With r2SCAN, we obtain for C40 titanium disilicide (space group P6_222) (face: (1 0 0)) a mean specific surface energy of the Wulff polyhedron of 1.65 J m-2, a flatness of the equilibrium crystal shape of 1, an elongation of the equilibrium crystal habit of 1.09, an equilibrium crystal shape (ECS) sphericity Ψ of 0.93, an E_f of a 5 nm nanoparticle of -0.324 eV/atom and a {100} Wulff area fraction of 0.0 %. With HSE06, we obtain for Cs3ScAs2 (space group Ibam) a calculated Eg^dir of 1.16 eV and a calculated electronic band gap Eg with SOC included of 1.16 eV. Calculations on cubic LiRhAl2 (space group Fm-3m) with LDA yield a G-modulus of 67 GPa and a Young's modulus (Y) of 173 GPa. With G0W0@r2SCAN (with r2SCAN's spin-orbit coupling added), we obtain for SrCa2GeI2 (space group F222) a calculated minimum direct band gap (G0W0+SOC) of 1.43 eV and a calculated G₀W₀+SOC gap difference Eg(direct) − Eg(fundamental) of 0.00 eV. Calculations on monoclinic Be2SnSiAs4 (space group P2_1) with r2SCAN yield a net magnetization of 0.00 μ_B/atom. Calculations on monoclinic Zn2AlVN4 (space group Pc) with r2SCAN yield a density of 4.91 g cm⁻³, an energy above the convex hull of competing phases of -5 meV atom⁻¹ and an atomization energy per atom of 4.65 eV/atom. With r2SCAN, we obtain for an orthorhombic Y2IrGe6(001) slab (space group Cmce) an E_vac − EF of 4.81 eV. With r2SCAN, we obtain for triclinic LiLaNdSbO6 (space group P-1) a G-modulus of 58 GPa and a Young's modulus (Y) of 147 GPa.